Computed values

According to r2SCAN+rVV10, the reaction AlMe2Cl → AlMeCl* + Me* (dissociative adsorption) on Si(100)-p(2×2) buckled-dimer surface, adsorbate-free (cell area 1.18 nm²) (remark: not checked against measurements) has an E(pre-reaction complex) − E(surface) − E(gas-phase reactant) of -2.00 eV, a product energy relative to the isolated reactants of -2.55 eV and an E_product − E_separated reactants at the lowest-energy site found of -2.87 eV.
According to HSE06-D3(BJ)//r2SCAN+rVV10 with a ωB97M-V cluster correction, the reaction O-WF5* + MeNH2 → O-WF4(NHMe)* + HF (co-reactant's ligand exchange; following O-H* + WF6 → O-WF5* + HF; the grafted W is bonded to one O of the surface) on α-cristobalite SiO2(101) at a hydroxyl coverage of 4.9 nm⁻² (one OH per silanol Si) (cell area 1.63 nm²) (remark: not checked against measurements) has an E(pre-reaction complex) − E(surface) − E(gas-phase reactant) of -1.02 eV, a reaction energy with reactants and products at infinite separation of -0.02 eV, a ΔE (separated reactants → adsorbed products, before desorption) of -0.40 eV and a gaseous product desorption energy of 0.39 eV.